A (110) film of Ta4Rh (about 10 Å thick ({310} on the underlying cubic axes)) was studied in GGA-PBEsol, where its cell length a equals 3.301 Å, its lattice parameter b equals 10.08 Å, its average nearest-neighbor distance equals 2.716 Å and its out-of-plane distance between the outermost atoms equals 8.604 Å. A Ga atom occupying a Zn lattice site in Mg4NiZn (Fmmm) (1 out of 4) was studied in r²SCAN, where its cell length a equals 9.041 Å, its lattice parameter b equals 9.062 Å, its c-axis length equals 10.82 Å, its average distance from the impurity site to the 10 nearest atoms equals 2.787 Å and its per-atom volume change ΔV/V_0 equals 0.289 %. SSeTl4 (C2/m) was studied in r²SCAN, where its cell length a equals 14.20 Å, its lattice parameter b equals 4.323 Å, its c-axis length equals 7.486 Å, its D_calc equals 7.891 g/cm^3, its average nearest-neighbor distance equals 2.957 Å and its β angle of the conventional unit cell equals 121.8 degrees. AlLiO6Si2 (C222) was studied in HSE06, where its cell length a equals 5.239 Å, its lattice parameter b equals 9.077 Å and its c-axis length equals 5.474 Å. Within r²SCAN, Pt substituting for Pd in MoSi2-type Ti2Pd (I4/mmm) (11.1% Pt) is found to have a cell length a of 3.105 Å, a c-axis length of 9.909 Å, an average distance from the impurity site to the 8 nearest atoms of 2.727 Å and a per-atom volume change ΔV/V_0 of -0.083 %. Within r²SCAN, Ge2Si (P-3m1) is found to have a cell length a of 3.952 Å and a c-axis length of 19.34 Å. A Co atom occupying a Ta lattice site in LiNbO3-type LiO3Ta (1 out of 8) was studied in r²SCAN, where its cell length a equals 5.116 Å, its c-axis length equals 13.73 Å, its average distance from the impurity site to the 6 nearest atoms equals 1.934 Å and its per-atom volume change ΔV/V_0 equals -1.307 %. A Bi atom occupying a Si lattice site (5-fold site) in IrSi3Tb (I4mm) (1 out of 15) was studied in GGA-PBEsol, where its cell length a equals 4.211 Å, its c-axis length equals 9.837 Å, its average distance from the impurity site to the 5 nearest atoms equals 2.790 Å and its per-atom volume change ΔV/V_0 equals 3.977 %.